Formula  Symmetry  System  Theory  Remark  Result
hexagonal La3FeAlS7  P63  -  r²SCAN  -  rms displacement along one axis at 0 K (La) 0.038 Å; rms displacement along one axis at 0 K (Fe) 0.051 Å; rms displacement along one axis at 0 K (Al) 0.051 Å; rms displacement along one axis at 0 K (S) 0.053 Å
CaMn2PN  Cmcm  at 300 K  r²SCAN  -  frequency below which heat is carried (50%) 87 cm-1; frequency below which heat is carried (90%) 180 cm-1
LaInPO  R-3m  -  r²SCAN  -  mean phonon frequency (La) 132 cm-1; mean phonon frequency (In) 116 cm-1; mean phonon frequency (P) 261 cm-1; mean phonon frequency (O) 336 cm-1
PbB2O3F2  P31m  -  r²SCAN  -  energy above hull 0.0 meV/atom; cohesive energy 5.78 eV/atom; density 6.24 g/cm³; formation energy with spin-orbit coupling -2.551 eV/atom
orthorhombic Cu2CdSiTe2Se2  Fmm2  -  r²SCAN  -  Frohlich binding (hole) 8 meV; Frohlich binding (electron) 4 meV
tetragonal Bi2Cu2O2SeS  P4mm  electrons  r2SCAN with spin–orbit coupling  The undoped crystal's own electrons and holes change the coefficient by 10 μV/K or more up to 10¹⁹ per cm³ at 600 K and up to 10¹⁹ at 900 K, and the second set's often at heavier doping and lower temperature too. Those values hang on the gap, and on giving electrons and holes the same relaxation time. r2SCAN usually makes a gap too narrow. HSE06 gives these bands a gap of 0.82 eV  Seebeck coefficient at 900 K (doping 1e+18 per cm³) -146 μV/K; Seebeck coefficient at 900 K (doping 1e+19 per cm³) -173 μV/K; Seebeck coefficient at 900 K (doping 1e+20 per cm³) -187 μV/K; Seebeck coefficient at 900 K (doping 1e+21 per cm³) -104 μV/K
trigonal BaCaCr2O8  P-3m1  electrons  HSE06 with spin–orbit coupling  -  Seebeck coefficient at 600 K (doping 1e+18 per cm³) -825 μV/K; Seebeck coefficient at 600 K (doping 1e+19 per cm³) -627 μV/K; Seebeck coefficient at 600 K (doping 1e+20 per cm³) -428 μV/K; Seebeck coefficient at 600 K (doping 1e+21 per cm³) -231 μV/K
cubic Y3Bi5O12  I-43m  -  r²SCAN  signs depend on the cell's orientation  electrons' part of the Pockels coefficient (r41) -0.65 pm/V
tetragonal CsPbBr3  -  holes  r2SCAN with spin–orbit coupling  -  highest power factor over relaxation time (with a coefficient of at least 100 microvolt per K, 600 K) 4.8 ×10¹⁰ W/(m K² s); highest power factor over relaxation time (with a coefficient of at least 100 microvolt per K, 900 K) 10 ×10¹⁰ W/(m K² s)
Ag4Cu3F10  I4/mmm  -  HSE06  -  electronic permittivity 2.84; refractive index 1.68; birefringence 0.031; reflectance below the gap 0.065; electronic polarisability 19.7 Å³ per formula unit
monoclinic SrCa(O2)2  C2/m  holes  HSE06 with spin–orbit coupling  -  Seebeck coefficient at 900 K (doping 1e+18 per cm³) 833 μV/K; Seebeck coefficient at 900 K (doping 1e+19 per cm³) 635 μV/K; Seebeck coefficient at 900 K (doping 1e+20 per cm³) 436 μV/K; Seebeck coefficient at 900 K (doping 1e+21 per cm³) 240 μV/K
rhombohedral Ca4IrO6  R-3c  -  r²SCAN  -  compliances at 0 K (S11 + S12) 4.90 1/TPa; compliances at 0 K (S13) -1.50 1/TPa; compliances at 0 K (S33) 4.80 1/TPa